K2SbO6P (space group Pnma, No. 62); r2SCAN; formation energy -2.15 eV per atom
Al6Fe10B(2-1-12) surface (space group P-31m, No. 162); r2SCAN; surface energy 1.96 J/m²
PtCoSc4 (space group I422, No. 97); r2SCAN, with independent particles; film's extinction coefficient k at 365 nm 2.17; film's refractive index n at 365 nm 2.10
Ru2Tb5O12 (space group C2/m, No. 12); r2SCAN; shear modulus 75 GPa; Young's modulus 196 GPa
CaBe2Ge2-type Ni2PrAs2; r2SCAN; width of the hyperbolic range of photon energy 0.00 eV; chroma C* 3; lightness L* 76; redness a* -2; yellowness b* 2; least plasma energy over polarisations 3.17 eV
Ga2Ac2Te(01-18) surface (space group R-3m, No. 166); r2SCAN+rVV10; surface energy 0.98 J/m²
AgPtK (space group Imma, No. 74); r2SCAN; density 8.96 g/cm³; energy above competing phases 6 meV/atom; cohesive energy 3.30 eV/atom; states at Fermi level 0.20 per eV per atom
Ce2SrBaO6 (space group Pmc21, No. 26); HSE06; calculated band gap 4.17 eV
SnCdCu2TeS3 (space group Cm, No. 8); HSE06; volume 23.6 Å³ per atom
Mg5FeRh6 (space group P4/mmm); r2SCAN; formation energy -0.45 eV per atom
In2Cu3 (space group P-3m1, No. 164); phonons alone in r2SCAN, at 300 K; mean free path of electrons at 300 K in r2SCAN 19.2 nm
palladium triphosphide (PdP3) (space group Im-3, No. 204); r2SCAN; magnetic moment 0.00 μB per atom
InSb3S6(0001) surface (space group R3m, No. 160); r2SCAN+rVV10; surface energy 0.15 J/m²
Au2SrGeS4 (space group I222, No. 23); HSE06, with r2SCAN's spin-orbit correction; calculated band gap in the photodiode 1.43 eV
β-gold monoselenide; Boltzmann equation in r2SCAN+rVV10 (remark: without scattering by electrons); ratio of the best direction's lattice thermal conductivity to the worst's at 300 K by the Boltzmann equation in r2SCAN 7.22; lattice thermal conductivity in r2SCAN with dispersion forces at 300 K in the worst direction 1.79 W/(m K); mean lattice thermal conductivity at 300 K by the Boltzmann equation in r2SCAN 6.94 W/(m K)
ZnNdAsO (space group P4/nmm, No. 129); HSE06; formation energy -1.92 eV per atom